First-principles data

LaScZn2 (P4/mmm, No. 123), yttrium substituting for lanthanum, substitution level 1/8; HSE06 hybrid DFT; electronic density of states near the Fermi level (within about 0.4 eV) 0.711 states/eV per atom
Sc3PdNi2 (P4/mmm), (110) surface, 8.9 Å film; r2SCAN meta-GGA; mean nearest-neighbour distance 2.610 Å; film thickness (nucleus to nucleus) 6.889 Å; minimum distance between any two atoms 2.490 Å
NbIrCuAl(110) slab (F-43m, No. 216), 8.7-Å-thick slab; HSE06 hybrid DFT; electron work function 4.68 eV
Ni3In (P63/mmc), (0001) surface, 6.2 Å film; r2SCAN meta-GGA; maximum atom-resolved spin moment 0.618 Bohr magnetons
Si4C3Ge (Pmc21), neutral Ge vacancy, 32-atom cell; r2SCAN+D3(BJ); computed width of the largest electronic gap close to E_F 0.636 eV; computed energy separation between the highest filled and lowest empty states 0.000 eV
BiSb7O4S8 (I4mm); rev-vdW-DF2; E_f -0.74 eV atom⁻¹
CaY2ZrO6 (R3, No. 146), lanthanum substituting for yttrium (site 2 of 2), substitution level 1/8; SevenNet-0 (machine-learned potential); ΔE_sub 0.24 eV
merenskyite (PdTe2), phosphorus substituting for tellurium, substitution level 1/18; r2SCAN meta-GGA; electronic density of states near the Fermi level (within about 0.4 eV) 0.420 states/eV per atom
V8Ga2PbSi (I4/mmm); PET-OMAD-S (machine-learned potential); volume 14.0 Å³/atom
Pd13In3 (Amm2, No. 38), neutral vacant palladium site (site 5 of 7), 32-atom supercell, Pd-rich conditions; DFT (PBEsol); formation energy 1.43 eV
La5Ag4Cu (P4/mmm), (101) surface, 7.2 Å film; r2SCAN meta-GGA; electron work function 3.04 eV
Zn3MoN4 (Pmn21), O substituting for N (site 2 of 3), 1 in 16; WC; computed width of the largest electronic gap close to E_F 1.991 eV; computed energy separation between the highest filled and lowest empty states 0.000 eV
Ti5Co6Cu (C2/m, No. 12), neutral vacant cobalt site (14-fold site), 24-atom supercell, referenced to the pure elements; MS-PBEl (remark: doubtful: it includes the strain energy of another functional's geometry); formation energy 1.10 eV
Pd4Ag5 (I4/mmm); r2SCAN meta-GGA; lattice constant a 8.500 Å; lattice parameter c 4.020 Å
Hf3ZrSe4H8 (R3m, No. 160); DFT (PBEsol); E_f -0.86 eV atom⁻¹
TiRuP (P31m), Te substituting for P (next to 6 Ru and 3 Ti), 1 in 9; DFT-LDA; electronic density of states near the Fermi level (within about 0.4 eV) 0.697 states/eV per atom
WMoS2Te2, arsenic substituting for sulfur (next to 1 Mo and 2 W) in a sheet, substitution level 1/12; r2SCAN meta-GGA (remark: doubtful); ionization energy 4.44 eV
BaAu6Si8 (R-3), neutral Si interstitial, 30-atom cell; DFT (PBEsol); electronic density of states near the Fermi level (within about 0.4 eV) 0.312 states/eV per atom
LaAu3Al3 (Pmmn), (010) surface, 10.6 Å film; PET-OMat-S (machine-learned potential); surface energy 1.10 J m-2
La3CuO6 (P2/m), (110) surface, 12.6 Å film; HSE06 hybrid DFT; computed electronic band gap 2.23 eV
Y4GaTeSe2 (P2/m, No. 10), tin substituting for gallium, substitution level 1/4; DFT-LDA (remark: doubtful: it includes the strain energy of another functional's geometry); ΔE_sub -0.24 eV
Pb4Sn2Te5Se (C2/m, No. 12); WC (remark: doubtful); CBM effective mass 0.12 m_0
WV3Se8 (Cm, No. 8); r2SCAN+rVV10 (remark: doubtful: it includes the strain energy of another functional's geometry); E_f -0.77 eV atom⁻¹
Hf2Zr2NbN5 (I4mm), (110) surface, 6.7 Å film; HSE06 hybrid DFT; computed electronic band gap 0.00 eV
Sn2Ge5Se2Te5 (Cm, No. 8); HSE06 hybrid DFT; computed width of the largest electronic gap close to E_F 0.718 eV; computed energy separation between the highest filled and lowest empty states 0.718 eV
Mg2Zn4SSe5 (P3m1), Al substituting for Zn (site 4 of 4), 25% Al; r2SCAN meta-GGA (remark: doubtful); net μ_spin per cell 0.421 Bohr magnetons; maximum atom-resolved spin moment 0.131 Bohr magnetons
NbMo6 (R-3), (10-10) surface, 3.4 Å film; HSE12s; electron work function 4.38 eV
Sc2S2Se(100) slab (Immm, No. 71), 3.7-Å-thick slab; GAM (remark: doubtful: it includes the strain energy of another functional's geometry); surface energy 0.53 J m-2
Ta8Ru (I4/mmm); r2SCAN meta-GGA; lattice constant a 9.834 Å; lattice parameter c 3.245 Å; density 16.39 g cm⁻³; mean nearest-neighbour distance 2.806 Å; minimum distance between any two atoms 2.787 Å
TaWS3Se (Pm); r2SCAN+D3(BJ); electronic density of states near the Fermi level (within about 0.4 eV) 0.415 states/eV per atom
KLaHfZrO6 (Cm, No. 8); mBJ (remark: doubtful); CBM effective mass 4.61 m_0
Pd5Al6 (C2/m, No. 12); HSE06 hybrid DFT; electronic density of states near the Fermi level (within about 0.4 eV) 0.259 states/eV per atom